Calculated properties

[RPBE] jadeite (NaAlSi2O6) in C2/c, neutral Al vacancy, 40-atom cell: total spin magnetic moment of the cell = 3 μB, largest local spin magnetic moment μ_spin = 0.454 μB
[DFT (LDA)] HfZr2S6 in P-3m1, bismuth on the hafnium site, 1 of 4 replaced (remark: doubtful): total spin magnetic moment of the cell = 0.100 μB, largest local spin magnetic moment μ_spin = 0.009 μB
[DFT-HSE06] YSeH in P-6m2, neutral yttrium vacancy defect, supercell of 24 atoms (remark: doubtful): total spin magnetic moment of the cell = 0.498 μB, largest local spin magnetic moment μ_spin = 0.035 μB
[DFT-r2SCAN] Li3BN2 in I4_1/amd, neutral boron vacancy defect, supercell of 24 atoms: total spin magnetic moment of the cell = 1 μB, largest local spin magnetic moment μ_spin = 0.347 μB
[DFT-PBEsol] tetragonal scheelite BiVO4 in I4_1/a, neutral oxygen vacancy defect, supercell of 24 atoms: total spin magnetic moment of the cell = 1.999 μB
[revTPSS] wurtzite MgTe, antimony on the tellurium site, 1 of 18 replaced: total spin magnetic moment of the cell = 1 μB, largest local spin magnetic moment μ_spin = 0.234 μB
[DFT-PBE] ordered Sn0.25Si0.75O2 in C2/m, nitrogen on the oxygen site (next to 3 Si), dopant: N, 6.25%: total spin magnetic moment of the cell = 0.999 μB, largest local spin magnetic moment μ_spin = 0.571 μB
[DFT-PBEsol] ordered W0.75Mo0.25O3 in P4, arsenic on the oxygen site (site 6 of 6), 1 of 24 replaced (remark: doubtful: the moment doesn't fit the electron count, so bands are partly filled on this k-mesh): total spin magnetic moment of the cell = 1.461 μB, largest local spin magnetic moment μ_spin = 0.687 μB
[DFT-PBEsol] ordered GaP0.5As0.5 in P3m1, germanium on the gallium site (site 4 of 6), 1 of 18 replaced (remark: doubtful): total spin magnetic moment of the cell = 0.375 μB, largest local spin magnetic moment μ_spin = 0.056 μB
[DFT-HSE06] HfSe2, P substituting for Se in a sheet, under -0.8% of biaxial strain in its plane, 7.14% P (remark: doubtful: differences from other cells or methods may come from unequal k-meshes, smearings or other settings): total spin magnetic moment of the cell = 0.000 μB, largest local spin magnetic moment μ_spin = 0.000 μB
[revPBE] PbSi5C6 in P3m1, aluminum on the silicon site (site 3 of 5), 1 of 15 replaced (remark: doubtful): total spin magnetic moment of the cell = 0.269 μB, largest local spin magnetic moment μ_spin = 0.026 μB
[DFT-PBE] Ga5AlP3As3 in Pm, neutral P vacancy (site 1 of 3), 24-atom cell (remark: doubtful: the moment doesn't fit the electron count, so bands are partly filled on this k-mesh): total spin magnetic moment of the cell = 0.755 μB, largest local spin magnetic moment μ_spin = 0.092 μB
[PBE+D3(BJ)] MoSSe in P3m1, vanadium on the molybdenum site (site 3 of 4), dopant: V, 25% (remark: doubtful: the moment doesn't fit the electron count, so bands are partly filled on this k-mesh): total spin magnetic moment of the cell = 0.798 μB, largest local spin magnetic moment μ_spin = 0.746 μB
[DFT-PBEsol] Ba2AlTaO6 in P4/mmm, lead on the aluminum site, 1 of 4 replaced (remark: doubtful: the moment doesn't fit the electron count, so bands are partly filled on this k-mesh): total spin magnetic moment of the cell = 0.835 μB, largest local spin magnetic moment μ_spin = 0.188 μB
[PBE+D3(BJ)] InGaPAs in R3m, neutral indium antisite on the arsenic site, biaxially strained by -0.75% in the (0001) plane (ordered-cell indices), supercell of 28 atoms (remark: doubtful): total spin magnetic moment of the cell = 0.270 μB, largest local spin magnetic moment μ_spin = 0.060 μB
[revPBE] Ag2PdP2O7 in C2/c, nitrogen on the oxygen site (site 2 of 4), 1 of 14 replaced (remark: doubtful): total spin magnetic moment of the cell = 0.958 μB, largest local spin magnetic moment μ_spin = 0.301 μB